{"compound": "CoPt6In", "space_group": "Pmmm", "method": "BEEF-vdW", "DOS near E_F (about ±0.4 eV) [states/eV per atom]": 0.966, "largest on-site spin moment [μB]": 2.095}
{"compound": "TaNb5Te8", "space_group": "Pm, no. 6", "method": "PET-OMat-S (machine-learned potential)", "VRH shear modulus G [GPa]": 33.44, "E_VRH [GPa]": 84.31, "frequency of the highest optical mode at Γ in the computed cell [1/cm]": 239.7, "energy of mixing ΔE_mix (reference states: Nb3Te4 and Ta3Te4, both in space group P63/m) [meV/atom]": 0.143, "Voigt-Reuss-Hill Poisson ratio ν_VRH": 0.261, "longitudinal wave speed c_L in a polycrystal [km s⁻¹]": 3.728}
{"compound": "Ir2CuAl4", "space_group": "R-3m", "method": "MACE-MPA-0 (machine-learned potential)", "bulk modulus B_0 [GPa]": 164}
{"compound": "Y3PdAuAgIn3", "space_group": "P3, no. 143", "method": "rev-vdW-DF2", "DOS near E_F (about ±0.4 eV) [states/eV per atom]": 0.466}
{"compound": "In2ZrCl6", "space_group": "C2/m", "system": "(001) surface, 22.9 Å film", "method": "HSE", "remark": "doubtful: it includes the strain energy of another functional's geometry", "surface energy γ [J m⁻²]": -0.03}
{"compound": "PdAu4In", "system": "slab model of the (100) surface, film thickness ~9 Å, plane indexed on the ordered lattice, Ag replacing the outermost Au atoms", "method": "MGGAC", "remark": "doubtful", "DOS near E_F (about ±0.2 eV) [states/eV per atom]": 0.458}
{"compound": "Ta2Se", "space_group": "P4/nmm, no. 129", "system": "Ta-site Cd (Cd(Ta)) (13-fold site), on 1 of 16 sublattice sites", "method": "r2SCAN+rVV10+SOC", "DOS near E_F (about ±0.4 eV) [states/eV per atom]": 0.420}
{"compound": "AlB2-type YB2", "space_group": "P6/mmm", "system": "Ir substituting for Y, 1 in 8", "method": "r2SCAN+rVV10", "DOS near E_F (about ±0.4 eV) [states/eV per atom]": 0.202}